DFT results

According to LAK on r2SCAN geometries, a Ga atom (bonded to 4 O; 3.33 Å from the defect) at an O vacancy holding one H (charge -1; as H on metal; the missing O was bonded to 2 Ga and 1 Zn; nearest metals Ga at 1.4 Å, Ga at 1.8 Å, Zn at 2.8 Å, Ga at 3.2 Å and Ga at 3.3 Å) in amorphous Ga-Zn mixed oxide with a molar Ga-to-Zn ratio of 5:1 (remark: such values missed their lab check; a learned potential made the glass; metals trap two of the electrons; the sign means little, as η is near 1) has a quadrupole coupling C_Q of ⁷¹Ga of -17.2 MHz.